Calculated properties

ordered In0.75Al0.25Sb (space group Cm, No. 8), Cm order with 38% unlike pairs | optB88-vdW (remark: doubtful: it includes the strain energy of another functional's geometry) | energy relative to the Cm order with 42% unlike pairs -0.014 meV/atom
Al4PAs3 (space group Amm2) | PET-OMAD-S (machine-learned potential) | energy relative to the Cm order with 42% unlike pairs 1.560 meV/atom
ordered Sn0.125Si0.375Ge0.5 (space group Cm, No. 8), Cm order with 46% unlike pairs | r²SCAN | energy relative to the Cm order with 42% unlike pairs -7.411 meV/atom
ordered Ga0.25Al0.75As (space group Cc, No. 9) | HSE06 (remark: doubtful: it includes the strain energy of another functional's geometry) | energy relative to the Cm order with 42% unlike pairs -0.037 meV/atom
Ga3AlSb4 (space group Cm), Cm order with 46% unlike pairs | PET-OMAD-S (machine-learned potential) | energy relative to the Cm order with 42% unlike pairs 0.247 meV/atom
ordered InAs0.25P0.75 (space group Cc, No. 9) | PBEsol (remark: doubtful: it includes the strain energy of another functional's geometry) | energy relative to the Cm order with 42% unlike pairs -0.453 meV/atom
BeZn3Te4 (space group Cc, No. 9) | LDA (remark: doubtful: it includes the strain energy of another functional's geometry) | energy relative to the Cm order with 42% unlike pairs 0.088 meV/atom
Cd4SeTe3 (space group Cc) | PBEsol | energy relative to the Cm order with 42% unlike pairs -1.268 meV/atom
ordered In0.75Al0.25As (space group Amm2, No. 38) | r²SCAN | energy relative to the Cm order with 42% unlike pairs 5.577 meV/atom
ordered In0.25Ga0.75As (space group Pm, No. 6) | SevenNet-0+D3(BJ) (machine-learned potential) | energy relative to the Cm order with 42% unlike pairs -1.704 meV/atom
ordered ZnS0.25Se0.75 (space group Cm, No. 8), Cm order with 46% unlike pairs | Stillinger-Weber (force field) | energy relative to the Cm order with 42% unlike pairs -0.706 meV/atom
ordered Sc0.25Al0.75N (space group Pm, No. 6) | PBE | energy relative to the Cm order with 42% unlike pairs -13.96 meV/atom